* AsMnNdO (P4/nmm, #129): r2SCAN (remark: 4f levels left out) E$_{hull}$ 0.0 meV/atom, ρ$_{calc}$ 6.50 g/cm^3, total mag. moment w/o 4f contribution 0.00 μB per formula unit